First-principles data

GGA-PBE run on Sn4Si3Ge (space group Cm) finished: SnGe–SnSi mixing energy (Imm2 endmembers as reference) = 3.128 meV/atom, highest Γ-point phonon frequency of the simulation cell = 406.8 cm^-1